Simulation summary

rVV10 run on C22H14N2 (P21/c), at 4.5 GPa finished: lowest optical phonon frequency at Γ (imaginary shown as negative) = 56.56 cm⁻¹
PBEsol run on Ag3NO4 (P-43m) finished: lowest optical phonon frequency at Γ (imaginary shown as negative) = -30.81 cm⁻¹
PET-MAD-S 1.6 (machine-learned potential) run on AuAlS2 (P42/m) finished: lowest optical phonon frequency at Γ (imaginary shown as negative) = 50.81 cm⁻¹
PET-OMAD-S (machine-learned potential) run on V4Mo3 (I4/mmm, tetragonal) finished: lowest optical phonon frequency at Γ (imaginary shown as negative) = 64.29 cm⁻¹
HSE06+D3 run on CH4 (I-43m, cubic), external pressure of 0.5 GPa (remark: doubtful: two programs disagree under rVV10) finished: lowest optical phonon frequency at Γ (imaginary shown as negative) = 175.5 cm⁻¹
PBEsol run on Al3Se3S (R-3m, rhombohedral) finished: lowest optical phonon frequency at Γ (imaginary shown as negative) = 80.73 cm⁻¹
r2SCAN+D3(BJ) run on monoclinic tetrathiafulvalene (C6H4S4), external pressure of 6 GPa finished: lowest optical phonon frequency at Γ (imaginary shown as negative) = 62.73 cm⁻¹
PET-OMat-S (machine-learned potential) run on CaSrZn2Sn2 (P-3m1, trigonal) finished: lowest optical phonon frequency at Γ (imaginary shown as negative) = -39.83 cm⁻¹